## Ca6Ag2Al (space group Immm), (121) surface
DFT (r2SCAN) results
surface energy: 0.65 J/m2

## orthorhombic Ga2ZnGeN4 (space group Pmn21)
a search for surface states (r2SCAN) results
calculated part of the gap that surface states fill: 0.15 eV
calculated reach of filled surface states into the gap: 0.12 eV
calculated reach of empty surface states into the gap: 0.03 eV

## monoclinic InMgF5 (space group C2/c)
DFT (r2SCAN) results
net magnetic moment: 0.00 μB/atom

## monoclinic Ti3Sc2Si4(11-3) slab (space group P21/c)
DFT (r2SCAN) results
work function: 3.80 eV

## rhombohedral TiSnB2O6 (space group R3)
DFT (r2SCAN) results
formation energy: -2.51 eV/atom

## monoclinic Ni2YB2 (space group C2/c)
DFT (r2SCAN) results
shear modulus: 75 GPa
Young's modulus: 196 GPa

## triclinic Lu7Y8CuO32 (space group P1)
DFT (r2SCAN) results
shear modulus: 62 GPa
Young's modulus: 164 GPa

## ZrTa2N (space group P4/nmm)
DFT (PBEsol) results
density: 12.88 g/cm³
energy above competing phases: 31 meV/atom
states at Fermi level: 0.63 per eV per atom